| compound | symmetry | system | theory | remark | theoretical band gap reduction [eV] | valence band maximum relative to that of the perfect crystal [eV] | ΔE_c relative to the perfect crystal (positive = higher in energy) [eV] |
|---|---|---|---|---|---|---|---|
| SiC | P63mc | I1 stacking fault on (0001), repeated every 48 Å | TASK on r2SCAN geometries | not checked against measurements; a shift away from the gap comes only from the repetition | -0.036 | 0.015 | 0.051 |